First-principles data

When Pd8ZnAl2 (C2/m, No. 12) is calculated with r2SCAN, the distance between the nearest palladium and aluminum atoms is 2.48 Å and the distance between the nearest palladium and zinc atoms is 2.53 Å.
We ran r2SCAN on weberite-type calcium pyroantimonate and found that its distance between the nearest antimony and oxygen atoms is 1.96 Å and its distance between the nearest calcium and oxygen atoms is 2.24 Å.
When InSnSeI (P3m1, No. 156) is calculated with r²SCAN+rVV10, the distance between the nearest tin and selenium atoms is 2.85 Å and the distance between the nearest indium and iodine atoms is 3.31 Å.
We ran r2SCAN on CaTiPt2Al (I-4m2, No. 119) and found that its distance between the nearest platinum and aluminum atoms is 2.55 Å, its distance between the nearest titanium and platinum atoms is 2.55 Å and its distance between the nearest calcium and platinum atoms is 3.20 Å.
When HfCo6As4 (P-6m2, No. 187) is calculated with r2SCAN, the distance between the nearest cobalt and arsenic atoms is 2.26 Å and the distance between the nearest hafnium and arsenic atoms is 2.83 Å.
We ran r²SCAN+rVV10 on Ba3PoSe2 (P-3m1, No. 164) and found that its distance between the nearest barium and selenium atoms is 3.33 Å and its distance between the nearest barium and polonium atoms is 3.52 Å.
We ran r²SCAN+rVV10 on Ba2CuAs2 (C2/m, No. 12) and found that its distance between the nearest copper and arsenic atoms is 2.41 Å, its distance between the nearest barium and arsenic atoms is 3.30 Å and its shortest Ba–Ba distance is 3.37 Å.
We ran r2SCAN on Ru2SnSi (P4/mmm) and found that its distance between the nearest ruthenium and silicon atoms is 2.54 Å and its distance between the nearest ruthenium and tin atoms is 2.79 Å.
When CsLiCeS3 (P2_1/m, No. 11) is calculated with r²SCAN+rVV10, the distance between the nearest lithium and sulfur atoms is 2.42 Å, the distance between the nearest cerium and sulfur atoms is 2.63 Å and the distance between the nearest cesium and sulfur atoms is 3.56 Å.
When LuAuPb (F-43m) is calculated with r2SCAN, the distance between the nearest gold and lead atoms is 2.90 Å and the distance between the nearest lutetium and gold atoms is 2.90 Å.
When KCaIBr2 (Cmcm, No. 63) is calculated with r²SCAN+rVV10, the distance between the nearest calcium and bromine atoms is 2.90 Å, the distance between the nearest calcium and iodine atoms is 3.09 Å and the distance between the nearest potassium and bromine atoms is 3.35 Å.
We ran r2SCAN on Li3Mg2TaO6 (C2/m) and found that its distance between the nearest tantalum and oxygen atoms is 1.99 Å, its distance between the nearest magnesium and oxygen atoms is 2.08 Å and its distance between the nearest lithium and oxygen atoms is 2.14 Å.
When Ca3MgAl (Cmcm, No. 63) is calculated with r2SCAN, the distance between the nearest calcium and aluminum atoms is 3.30 Å and the distance between the nearest calcium and magnesium atoms is 3.30 Å.
When Ca3HfRh4 (P4/mmm, No. 123) is calculated with r2SCAN, the distance between the nearest hafnium and rhodium atoms is 2.76 Å and the distance between the nearest calcium and rhodium atoms is 2.90 Å.
We ran r²SCAN+U on CaMnO(AsO4) (P212121) and found that its distance between the nearest arsenic and oxygen atoms is 1.68 Å, its distance between the nearest manganese and oxygen atoms is 1.85 Å and its distance between the nearest calcium and oxygen atoms is 2.29 Å.
We ran r2SCAN on SrRhRuO6 (P312) and found that its distance between the nearest ruthenium and oxygen atoms is 1.92 Å, its distance between the nearest rhodium and oxygen atoms is 1.95 Å and its distance between the nearest strontium and oxygen atoms is 2.54 Å.
We ran r²SCAN+rVV10 on Cs2NaAsCl6 (Fm-3m, No. 225) and found that its distance between the nearest arsenic and chlorine atoms is 2.49 Å, its distance between the nearest sodium and chlorine atoms is 2.72 Å and its distance between the nearest cesium and chlorine atoms is 3.69 Å.
When LiSr2RuN4 (P2_1/m, No. 11) is calculated with r2SCAN, the distance between the nearest ruthenium and nitrogen atoms is 1.80 Å, the distance between the nearest lithium and nitrogen atoms is 1.97 Å and the distance between the nearest strontium and nitrogen atoms is 2.60 Å.
When lead indium tantalate (C2/m, No. 12) is calculated with r2SCAN, the distance between the nearest tantalum and oxygen atoms is 1.98 Å, the distance between the nearest indium and oxygen atoms is 2.16 Å and the distance between the nearest lead and oxygen atoms is 2.58 Å.
We ran r²SCAN+rVV10 on C3H5N9O3 (P21) and found that its distance between the nearest hydrogen and oxygen atoms is 0.97 Å, its distance between the nearest hydrogen and nitrogen atoms is 1.06 Å, its distance between the nearest carbon and hydrogen atoms is 1.09 Å, its distance between the nearest oxygen and nitrogen atoms is 1.22 Å, its shortest N–N distance is 1.30 Å and its distance between the nearest carbon and nitrogen atoms is 1.32 Å.
We ran r2SCAN on β-hexaboron monoxide and found that its distance between the nearest boron and oxygen atoms is 1.49 Å and its shortest B–B distance is 1.69 Å.
We ran r2SCAN on La2PdZn (P2_1/m, No. 11) and found that its distance between the nearest palladium and zinc atoms is 2.83 Å and its distance between the nearest lanthanum and palladium atoms is 2.95 Å.
We ran r2SCAN on HfZrNiRh (F-43m, No. 216) and found that its distance between the nearest hafnium and rhodium atoms is 2.80 Å and its distance between the nearest zirconium and nickel atoms is 2.80 Å.
When MgRu4Si3 (P4/mmm, No. 123) is calculated with r2SCAN, the distance between the nearest ruthenium and silicon atoms is 2.50 Å and the distance between the nearest magnesium and ruthenium atoms is 2.59 Å.